DFT results

rock salt VN [Fm-3m], dilute solid solution of indium by r2SCAN (remark: it replaces V; with a chemical potential of -1.42 eV for the replaced atom) => heat of solution from its element 3.11 eV
Bi3Te2S [P-3m1], dilute solid solution of aluminum by r²SCAN+rVV10 (remark: it replaces Bi; with a chemical potential of 0.0 eV for the replaced atom) => heat of solution from its element -0.97 eV
D03 CoFe3, dilute solid solution of platinum by r2SCAN (remark: it replaces Co; with a chemical potential of -0.46 eV for the replaced atom) => heat of solution from its element -0.87 eV
Bi8Se9 [R-3m], dilute solid solution of zinc by r²SCAN+rVV10 (remark: it replaces Bi; with a chemical potential of 0.0 eV for the replaced atom) => heat of solution from its element -0.42 eV
Ni3Sn4 [C2/m], dilute Zr solute by r2SCAN (remark: it replaces Sn; with a chemical potential of 0.0 eV for the replaced atom) => heat of solution from its element -0.66 eV
Ni16Ti6Si7 [Fm-3m], dilute solid solution of antimony by r2SCAN (remark: it replaces Ti; with a chemical potential of -1.59 eV for the replaced atom) => heat of solution from its element 0.36 eV
L10 PtNi, dilute solid solution of aluminum by r2SCAN (remark: it replaces Ni; with a chemical potential of -0.16 eV for the replaced atom) => heat of solution from its element -2.38 eV
η2-AlCu, dilute solid solution of silver by r2SCAN (remark: it replaces Al; with a chemical potential of -0.26 eV for the replaced atom) => heat of solution from its element 0.31 eV
Cr3B4 [Immm], dilute solid solution of copper by r2SCAN (remark: it replaces Cr; with a chemical potential of -0.64 eV for the replaced atom) => heat of solution from its element 0.91 eV
TiSb2 [I4/mcm], dilute solid solution of nickel by r2SCAN (remark: it replaces Ti; with a chemical potential of -1.25 eV for the replaced atom) => heat of solution from its element 0.98 eV
Cr2N [P-31m], dilute S solute by r2SCAN (remark: it replaces N; with a chemical potential of -1.72 eV for the replaced atom) => heat of solution from its element 0.53 eV
eta-carbide-type Fe3Mo3N, dilute solid solution of copper by r2SCAN (remark: it replaces Fe; with a chemical potential of 0.0 eV for the replaced atom) => heat of solution from its element 0.21 eV
α-Bi, dilute solid solution of ruthenium by r²SCAN+rVV10 (remark: it replaces Bi) => heat of solution from its element 2.23 eV, heat of solution at saturation 2.23 eV, change of volume -32.1 Å³ per solute atom
CrB-type YGe [Cmcm], dilute solid solution of phosphorus by r2SCAN (remark: it replaces Ge; with a chemical potential of -0.73 eV for the replaced atom) => heat of solution from its element -1.40 eV
CrB-type VB [Cmcm], dilute Cu solute by r2SCAN (remark: it replaces V; with a chemical potential of -1.21 eV for the replaced atom) => heat of solution from its element 2.12 eV
D019 Co3W [P63/mmc], dilute solid solution of ruthenium by r2SCAN (remark: it replaces Co; with a chemical potential of 0.0 eV for the replaced atom) => heat of solution from its element 0.10 eV
BiNi [Cmcm], dilute solid solution of manganese by r2SCAN (remark: it replaces Ni; with a chemical potential of 0.0 eV for the replaced atom) => heat of solution from its element 0.02 eV
VNbP [Pnma], dilute solid solution of silicon by r2SCAN (remark: it replaces P; with a chemical potential of -2.75 eV for the replaced atom) => heat of solution from its element -1.98 eV
Co2CaGe2 [I4/mmm], dilute solid solution of palladium by r2SCAN (remark: it replaces Co; with a chemical potential of -0.16 eV for the replaced atom) => heat of solution from its element -0.76 eV
alpha-Ta2C [P-3m1], dilute Ca atom occupying a Ta lattice site by r2SCAN (remark: with a chemical potential of -0.64 eV for the replaced atom) => heat of solution from its element 2.91 eV
B2 CoFe [Pm-3m], dilute solid solution of rhodium by r2SCAN (remark: it replaces Co; with a chemical potential of -0.33 eV for the replaced atom) => heat of solution from its element -0.14 eV
V3CP [Cmcm], dilute solid solution of aluminum by r2SCAN (remark: it replaces P; with a chemical potential of -1.99 eV for the replaced atom) => heat of solution from its element -0.03 eV
Pt2Ca [P63/mmc], dilute solid solution of chromium by r2SCAN (remark: it replaces Pt; with a chemical potential of -0.75 eV for the replaced atom) => heat of solution from its element -0.05 eV
hcp Hf [P63/mmc], dilute solid solution of germanium by r2SCAN (remark: it replaces Hf) => heat of solution from its element -0.64 eV, heat of solution at saturation 1.51 eV, change of volume -9.7 Å³ per solute atom